r²SCAN gives an O atom (bonded to 2 In and 2 Zn at 2.04 to 2.18 Å) in amorphous In-Ga-Zn-O (In:Ga:Zn = 4:2:3) (quenched, defect-free, sample ID 5) (remark: such values missed their lab check; a learned potential made the glass) a quadrupole coupling C_Q of ¹⁷O of 2.48 MHz and a field-gradient asymmetry η of 0.67.

HSE06 on r²SCAN geometries gives an O atom (bonded to 2 In and 1 Zn at 1.89 to 2.04 Å) in a-InGaZnO$_{4}$ (cooling rate 3 K/ps) (quenched, defect-free, sample ID 1) (remark: such values missed their lab check; a learned potential made the glass) a quadrupole coupling C_Q of ¹⁷O of 5.96 MHz.

HSE06 on r²SCAN geometries predicts that an O atom (bonded to 1 Ga and 2 Zn; 2.75 Å from the defect) at an O vacancy holding two H (charge +2; as one H on metal and a hydroxyl; the missing O was bonded to 1 In and 3 Zn; nearest metals In at 2.0 Å, Zn at 2.1 Å, Zn at 2.3 Å, Zn at 2.8 Å and Zn at 3.1 Å) in amorphous In-Ga-Zn oxide (In:Ga:Zn = 3:1:1) (remark: such values missed their lab check; a learned potential made the glass) has a quadrupole coupling C_Q of ¹⁷O of 4.46 MHz.

LAK on r²SCAN geometries predicts that an O atom (bonded to 2 In and 1 Ga at 1.89 to 2.20 Å) in amorphous In-Ga-Zn oxide (In:Ga:Zn = 1:4:1) (defect-free, quenched sample 2) (remark: such values missed their lab check; a learned potential made the glass) has a quadrupole coupling C_Q of ¹⁷O of 4.93 MHz.

LAK on r²SCAN geometries gives an O atom (bonded to 1 In and 3 Zn; 3.92 Å from the defect) at interstitial H (charge +1; as a hydroxyl; nearest metals Zn at 2.5 Å, Zn at 2.5 Å, In at 2.7 Å, In at 2.9 Å and Zn at 3.1 Å) in In-Zn-O in the amorphous phase (In:Zn at. ratio 1:2) (remark: such values missed their lab check; a learned potential made the glass; includes a lasting rearrangement of the glass) a quadrupole coupling C_Q of ¹⁷O of 1.39 MHz.

LAK on r²SCAN geometries predicts that an O atom (bonded to 4 In; 2.78 Å from the defect) at interstitial H (charge +1; as a hydroxyl; nearest metals Zn at 2.5 Å, In at 2.5 Å, In at 2.6 Å, Ga at 2.7 Å and In at 3.1 Å) in amorphous In-Ga-Zn-O (In:Ga:Zn = 2:1:1) (remark: such values missed their lab check; a learned potential made the glass) has a quadrupole coupling C_Q of ¹⁷O of -1.92 MHz.

LAK on r²SCAN geometries predicts that an O atom (bonded to 2 Ga and 2 Zn; 3.02 Å from the defect) at interstitial H (charge +1; as a hydroxyl; nearest metals Zn at 2.3 Å, Zn at 2.4 Å, Ga at 2.5 Å, Zn at 2.5 Å and Zn at 2.6 Å) in Ga-Zn-O in the amorphous phase (Ga:Zn at. ratio 1:2) (remark: such values missed their lab check; a learned potential made the glass) has a quadrupole coupling C_Q of ¹⁷O of -2.44 MHz.

r²SCAN predicts that an O atom (bonded to 1 Ga and 3 Zn at 1.87 to 2.09 Å) in amorphous In-Ga-Zn-O (In:Ga:Zn = 1:1:4) (quenched, defect-free, sample ID 3) (remark: such values missed their lab check; a learned potential made the glass) has a quadrupole coupling C_Q of ¹⁷O of 1.89 MHz and a field-gradient asymmetry η of 0.44.

LAK on r²SCAN geometries gives an O atom (bonded to 1 In and 3 Zn; 3.09 Å from the defect) at an O vacancy holding one H (charge +1; as H on metal; the missing O was bonded to 1 In and 3 Zn; nearest metals Zn at 1.7 Å, In at 2.1 Å, Zn at 2.2 Å, Zn at 2.5 Å and Zn at 3.1 Å) in In-Zn-O in the amorphous phase (In:Zn at. ratio 1:3) (remark: such values missed their lab check; a learned potential made the glass) a quadrupole coupling C_Q of ¹⁷O of 2.23 MHz.

r²SCAN predicts that an O atom (bonded to 1 In, 1 Ga and 1 Zn at 1.84 to 2.10 Å) in amorphous In-Ga-Zn-O (In:Ga:Zn = 3:1:2) (quenched, defect-free, sample ID 4) (remark: such values missed their lab check; a learned potential made the glass) has a quadrupole coupling C_Q of ¹⁷O of 5.88 MHz and a field-gradient asymmetry η of 0.45.

LAK on r²SCAN geometries gives an O atom (bonded to 2 In and 2 Zn at 1.87 to 2.40 Å) in amorphous In-Zn oxide (In:Zn = 1:1) (defect-free, quenched sample 1) (remark: such values missed their lab check; a learned potential made the glass) a quadrupole coupling C_Q of ¹⁷O of -1.73 MHz.

LAK on r²SCAN geometries predicts that an O atom (bonded to 1 In and 2 Ga at 1.82 to 2.05 Å) in amorphous In-Ga-Zn-O (In:Ga:Zn = 2:2:1) (quenched, defect-free, sample ID 3) (remark: such values missed their lab check; a learned potential made the glass) has a quadrupole coupling C_Q of ¹⁷O of 4.74 MHz.